Calculated properties

When CsPbBrCl2 in P4/mmm is calculated with PBEsol0 (remark: doubtful: it includes the strain energy of another functional's geometry), the enthalpy of mixing ΔH_mix from the Pm3̄m end members CsPbBr₃ and CsPbCl₃ is 0.766 meV/atom. When tetragonal Cs₂Pb₂BrCl₅ in I4/mmm is calculated with PBE+D3(BJ) (remark: doubtful: the cell and its end members may not have kept one structure), the enthalpy of mixing ΔH_mix from the Pm3̄m end members CsPbBr₃ and CsPbCl₃ is 1.770 meV/atom.